Computed values

formula	space group	system	theory	result
Ti4Cu9Ag3	Pm-3m	-	DFT (PBEsol)	energy of formation -0.04 eV per atom
Ca₂CuNi₃Si₂	P3m1, #156	neutral nitrogen interstitial, 32-atom simulation cell	hybrid DFT (HSE06)	density of states within about 0.4 eV of the Fermi level 0.344 states/eV per atom